DFT results

[HSE06] monoclinic hafnium(IV) oxide, O-site F, charge 0, spin 1/2, on the O site with 3 Hf at a mean 2.08 Å, about C1 symmetry, nucleus: Hf with 7 O at 2.04 to 2.25 Å, 3.53 Å from the atom with the most spin (remark: hardly checked against measurements for such a metal; the orbital term is left out, and may be large; the isotropic part lacks core polarization): isotropic hyperfine coupling constant of ¹⁷⁷Hf = 11.4 MHz, axial part (A∥ − A_iso)/2 of the ¹⁷⁷Hf hyperfine tensor = -0.35 MHz